Calculated properties

Formula  Space group  System  Functional  Remark  Result
β-Si$_{3}$N$_{4}$(0001) carrying 6.0 nm⁻² F and 6.0 nm⁻² NH  -  recoil ejection of SiF from the surface, kick 50° from the outward normal at a random open azimuth to the group SiF as a whole, which has 3 Si-N bonds to the surface and whose Si lies 1.28 Å below the highest atom, 1.50 nm² cell at 0 K  DFT-r2SCAN  -  mean silicon-nitrogen bond length to the surface before the kick 1.71 Å; pre-kick Si-F bond length in the group 1.60 Å; total Bader charge of the group before recoil 2.27 e; pre-recoil Bader charge Q$_{B}$ of the Si that receives the kick 3.13 e; avg. Bader charge (bonded N neighbors, pre-kick) -2.20 e
O vacancy near the interface of HfO2/SiO2 on Si(001) (model 2)  -  2.6 Å into the amorphous SiO2 from interface 1, the upper (001) face of Si against SiO2, total charge 0, reaction: Si-Si + H2O → Si-OH + H-Si  r²SCAN + transition-state theory with a kT/h prefactor  one path at one site in one model; may include a change elsewhere in the stack; not checked against measurements  log10 of the ZPE-corrected forward rate constant in s⁻¹ at 125 °C 1.0; log10 of the ZPE-corrected forward rate constant in s⁻¹ at 400 °C 6.1; base-10 logarithm of the reverse rate constant (s⁻¹) including zero-point energy at 125 °C -31.7; base-10 logarithm of the reverse rate constant (s⁻¹) including zero-point energy at 400 °C -13.2
hafnon (hafnium silicate)  -  point defect Be$_{\mathrm{i}}$, most stable configuration on the diffusion path  DFT-HSE06  not checked against measurements  algebraically smallest eigenvalue of P$_{ij}$, the elastic dipole tensor, in the +2 charge state with E$_{F}$ at the valence-band edge (positive if the crystal expands) 3.3 eV; P$_{2}$ (principal elastic dipole components ordered P$_{1}$ ≤ P$_{2}$ ≤ P$_{3}$, positive = expansive), q = +2, E$_{F}$ = E$_{VBM}$ 6.3 eV; largest principal elastic dipole component, q = +2, Fermi level referenced to and set at the VBM (positive sign for lattice dilation) 6.9 eV
nitrided SiO$_{2}$ on the (0001) and (000-1) faces of 4H-SiC  -  C atom (bonded to 3 Si at 1.80 to 1.85 Å; 1.6 Å from the defect's centre; 0.9 Å into the 4H-SiC from the interface at the C face (000-1) of 4H-SiC) at interstitial H (charge -1; 0.5 Å into the amorphous SiO2 from the interface at the C face (000-1) of 4H-SiC) in a stack  DFT-HSE06  one small model of the interface; its carriers may lie in a trap of the stack's own; the H stays a proton, with its electrons on the stack's own atoms  q$_{IAO}$(C) in the ground state -1.20 e
α-aluminum oxide  -  point defect Ta$_{\mathrm{Al}}$, total magnetization (μB): 0 for q = +2, 1 for q = +1  HISS  such values missed their lab check  vertical PL energy, conduction band electron captured by the defect at q = +2 3.22 eV; vertical defect-to-conduction-band transition energy, initial charge +1 5.80 eV; E$_{em}$ for hole capture at q = +1 (vertical, if radiative) 3.64 eV; E$_{opt}$ (vertical), hole photoionization to the valence band from charge +2 6.22 eV
3-atom Re cluster on α-SiO$_{2}$(101) (cristobalite) with a surface F density of 4.9 nm⁻²  -  -  r²SCAN+rVV10  this method missed its lab check; reactions weren't searched for, so a lower one may exist  relative energy of the surface-bond-cleaving geometry versus the lowest-lying intact geometry -2.91 eV
bimolecular gas-phase exchange InF₃ + SiCl(CH₃)₃ → InClF₂ + SiF(CH₃)₃  -  -  ωB97M-V//ωB97X-D3(BJ)  not checked against measurements  singlet TS enthalpy relative to isolated reactants (T = 298 K) -45.1 kJ/mol
aqueous cleavage of the Ge-O bond of Ge(GeH3)3-OH (a cluster model of germanium) by F⁻  -  plus 3 explicit H2O, etchant conc. 1 M, proceeding associatively  ωB97M-V/SMD//B3LYP-D4  this method missed its lab check; no saddle was found, so a constrained structure stands in for it  TS1 electronic energy relative to the free reactants (Ge-F bond forms) 1.7 kJ/mol
nickel monoaluminide (NiAl)  Pm$\bar{3}$m  tantalum atoms randomly occupying aluminum lattice sites, defect site fraction 6.1/100 overall, 12% on Al sites, FM initial guess, static ions, mean over x, y and z, σ = σ_↑ + σ_↓  PBEsol + Kubo-Greenwood  spin mixing could raise it  residual resistivity ρ$_{0}$ 64.7 μΩ-cm; ρ$_{res}$/c (c = defect concentration) 11 μΩ cm per % of sites
InAl$_{3}$P$_{4}$  P$\bar{4}$3m  point defect Co$_{\mathrm{In}}$, ordered alloy, chemical potentials referenced to the elemental phases  DFT-HSE06  a hybrid suits this metal reservoir poorly; not checked against measurements  defect formation enthalpy with the Fermi energy at midgap 0.40 eV; most stable charge state with the Fermi level at midgap -1 e; energy of formation for net charge +1 with the electron chemical potential at the VBM 1.24 eV; energy of formation for net charge 0 with the electron chemical potential at the VBM 1.30 eV; energy of formation for net charge -1 with the electron chemical potential at the VBM 1.60 eV
bare monoclinic HfO2(-111)  -  surface Hf atom (bonded to 6 O, and to Br of the adsorbate; 1.3 Å below the adsorbate-free surface's top heavy atom; one of 4 alike) beside reacted SiBr4 (split into Br3Si (on Hf and O) and Br (on Hf)), coverage 0.76 per nm²  r²SCAN ΔSCF on r²SCAN+rVV10 geometries  its lab check passed, but had no case like this; its calibration, in a metal, may not carry over; other products may be lower; less sure for a transition metal in a compound  BE(Hf 4f7/2) relative to E$_{vac}$ of the surface prior to adsorption (single-line experimental calibration) 21.58 eV
amorphous Ga-Zn-O with Ga:Zn = 1:1  -  O atom (bonded to 2 Ga and 1 Zn at 1.81 to 1.94 Å), pristine, quenched model 7  DFT-r2SCAN  such values missed their lab check; a learned potential made the glass  ¹⁷O quadrupolar coupling constant C_Q 5.23 MHz; electric field gradient asymmetry parameter 0.68
gas-phase ligand-exchange TS for TaH(CH$_{3}$)$_{3}$Cl + SiH$_{4}$ → TaH$_{2}$(CH$_{3}$)$_{3}$ + SiH$_{3}$Cl  -  along the singlet reaction coordinate  ωB97X-D3(BJ)  -  modulus of the imaginary frequency ω‡ 163 cm^-1; length of the additional Ta-Si bond between the two reactants 3.20 Å; Ta-Si MBO (additional reactant–reactant bond) 0.22; q$_{Hirshfeld}$ (first reactant fragment) 0.08 e
amorphous-phase In$_{2}$O$_{3}$  -  In atom (bonded to 6 O at 2.03 to 2.41 Å), pristine, quenched model 6  HSE06 on r²SCAN geometries  such values missed their lab check, which had only other elements; a learned potential made the glass  ¹¹⁵In nuclear quadrupole coupling constant (C_Q) 301 MHz
gas-phase reaction ReCp(C2Me2)(CO)2 → ReCp(C2Me2)(CO) + CO  -  C2Me2: 2-butyne  a collision-limit estimate on r²SCAN-D4//PBE0-D3(BJ)  not checked against measurements  log10 of the upper limit to the high-pressure-limit rate constant (s⁻¹) at 200 °C -0.7; log10 of the upper limit to the high-pressure-limit rate constant (s⁻¹) at 300 °C 2.6
IGZO (InGaZnO$_{4}$)  -  O recoil, layered Ga/Zn-ordered structure (b < a < c), PKA bonded to 3 In and 1 Zn, 182-atom supercell at 0 K, recoil about 3° off [$\bar{1}$00], 30° from aiming at a bonded neighbour, passing 1.1 Å from the In atom 1.9 Å ahead, one trajectory after a 17.2 eV recoil  RPBE on r²SCAN geometries  not checked against measurements; may be off, as a trajectory didn't conserve energy well; may depend on the k-points and the cell's size  trajectory's peak potential energy above that of the defect-free crystal 12.76 eV
zinc-blende ZnSe  F-43m  interstitial H, net spin 0 μB at charge +1 and 1 μB at charge 0  DD-r²SCAN  a lower electronic state was found; one charge is never the lowest (negative U); one vibration describes it poorly; such barriers missed their lab check, and real ones can be far lower  classical barrier to hole trapping by the defect in charge state 0, from configuration-coordinate curves 0.14 eV
amorphous In-Ga-Zn oxide (In:Ga:Zn = 2:1:3)  -  In atom (bonded to 6 O at 2.10 to 2.30 Å), defect-free, quenched sample 6  DFT-r2SCAN  such values missed their lab check, which had only other elements; a learned potential made the glass  ¹¹⁵In nuclear quadrupole coupling constant (C_Q) -102 MHz; electric field gradient asymmetry parameter 0.45
titanium carbide (TiC)  Fm$\bar{3}$m  point defect V$_{\mathrm{Ti}}^{0}$  DFT-r2SCAN  not checked against measurements; the vacancy reconstructs  formation energy referenced to bulk Ti 6.41 eV
reaction Ti(N(CH3)2)4* → Ti(CH3NCH2)(N(CH3)2)3* + H* on Si-terminated C54-TiSi2(111) precovered with 5.5 I per nm²  -  slab cell with a surface area of 1.82 nm²  optB88-vdW//rev-vdW-DF2  the same calculation in rev-vdW-DF2 missed its lab check on clean surfaces' barriers; the barrier may be too high, as the path starts above the reactants' lowest state; it binds differently on the clean surface  change in apparent activation energy relative to the clean surface, both measured from the gas phase 0.52 eV
beta-gallium(III) oxide  C2/m  point defect Ir$_{\mathrm{Ga}}$, 6-coordinate Ga site, mean Ga–O bond length 2.00 Å, spin-only moments 1 μB (charge +1) and 0 μB (charge 0)  HISS  the host also self-traps holes; such values missed their lab check  E$_{em}$ for hole capture at q = 0 (vertical, if radiative) 1.96 eV; E$_{opt}$ (vertical), hole photoionization to the valence band from charge +1 3.69 eV
amorphous Ga-Zn-O with Ga:Zn = 5:1  -  O atom (bonded to 2 Ga and 1 Zn; 3.12 Å from the defect) at interstitial H (charge -1; as a hydroxyl; nearest metals Ga at 2.4 Å, Ga at 2.5 Å, Ga at 2.6 Å, Ga at 2.6 Å and Ga at 2.9 Å)  LAK on r²SCAN geometries  such values missed their lab check; a learned potential made the glass; metals trap two of the electrons; includes a lasting rearrangement of the glass  ¹⁷O quadrupolar coupling constant C_Q 5.04 MHz
amorphous In-Ga oxide (In:Ga = 1:1)  -  O atom (bonded to 3 Ga; 2.63 Å from the defect) at an O vacancy with one H 2.4 Å away (charge -1; as H on metal; the missing O was bonded to 1 In and 2 Ga; the metals nearest to the vacant site are Ga at 1.3 Å, In at 1.9 Å, Ga at 2.2 Å, Ga at 3.6 Å and In at 3.6 Å)  DFT-r2SCAN  such values missed their lab check; a learned potential made the glass; metals trap two of the electrons, and in HSE06 such forms are almost never as stable as charge +1; the sign means little, as η is near 1  ¹⁷O quadrupolar coupling constant C_Q 5.26 MHz; electric field gradient asymmetry parameter 0.95
the gas-phase protolysis HfI4 + HN(CH3)2 → Hf(N(CH3)2)I3 + HI  -  -  transition-state theory with Eckart tunneling on PBE0-D3(BJ)//ωB97X-D3(BJ)  the same calculation in ωB97M-V missed its lab check on rates  log₁₀ of the second-order rate constant (cm³ molecule⁻¹ s⁻¹) in the infinite-pressure limit at 100 °C -20.3; log₁₀ of the second-order rate constant (cm³ molecule⁻¹ s⁻¹) in the infinite-pressure limit at 200 °C -18.9; log₁₀ of the second-order rate constant (cm³ molecule⁻¹ s⁻¹) in the infinite-pressure limit at 300 °C -18.0; log₁₀ of the second-order rate constant (cm³ molecule⁻¹ s⁻¹) in the infinite-pressure limit at 400 °C -17.3
CCHCH$_{2}$CHCCHCO_ads on platinum (111)  -  -  optB88-vdW//rev-vdW-DF2  the same calculation in rev-vdW-DF2 missed its lab check  formation energy (gas-phase references: CH$_{4}$, H$_{2}$O, H$_{2}$) 7.03 eV
B1 magnesium oxide  -  (B$_{\mathrm{Mg}}$ + Al$_{\mathrm{Mg}}$) complex, charge +1, spin 1/2, about Cs symmetry, nucleus: O with 1 Al at 1.91 Å and 4 Mg at 1.99 to 2.17 Å, 2.76 Å from the atom with the most spin, mean of 2 alike  DFT-HSE06  the sign means little, as η is near 1  electric quadrupole interaction constant eQV_zz/h of O-17 -2.58 MHz; asymmetry parameter η 0.90
Zn4SeS3  P-43m  C on S's site, an ordered alloy  DD-RSH-CAM  -  nearest-neighbour C–S distance, charge state +4 1.68 Å; displacement of C from the lattice site in charge state +4 2.48 Å; nearest-neighbour C–S distance, charge state +3 1.76 Å; displacement of C from the lattice site in charge state +3 2.31 Å; nearest-neighbour C–S distance, charge state +2 1.69 Å; displacement of C from the lattice site in charge state +2 1.24 Å
bixbyite dysprosia  -  point defect K$_{\mathrm{i}}$, Δμ$_{i}$ = 0 for all elements, relative to the elemental phases  r²SCAN with HSE06 band edges  a lower state may be missing; the guest's 4f shell is frozen; not checked against measurements  defect formation enthalpy with the Fermi energy at midgap 2.12 eV; most stable charge state with the Fermi level at midgap 1 e
gaseous (CF3)2CO  -  name: hexafluoroacetone  binary-encounter-Bethe (BEB) theory on G0W0 levels//ωB97X-D3(BJ)  not checked against measurements  electron energy at the peak of the ionisation cross section 118 eV
one more H atom on CoSi(100) with Co/Si termination and 10.2 H per nm² already adsorbed  -  slab cell with a surface area of 1.56 nm²  rev-vdW-DF2  this method missed its lab check on clean surfaces  E$_{f}$ [reference species: H$_{2}$(g)] 0.01 eV
aqueous [Co(C3H4N2)3(H2O)3]²⁺  -  octahedral, quartet, ligand bound by 3 ring N, protonated at ring N ×3; ligand, in any protonation state: imidazole  ωB97M-V/SMD//B3LYP-D4 with 12 explicit outer waters  -  total charge on the outer waters from IAO population analysis 0.41 e
Si(110) surface with all other sites capped by H  -  gain peak (mostly the umbrella of CH3 bonded to Si) in the infrared difference spectrum (after less before, reacting groups only, field normal to the surface, 20 cm-1 line width) of the step SiH3CH3(g) → SiH2CH3* + H* (at two bonded surface atoms (bare Si and bare Si)), 1.3 nm² per periodic cell  r²SCAN+rVV10  not checked against measurements; the product may have lower forms  IR band strength gained per cell, quoted for a single line with the same peak height 3.2 km/mol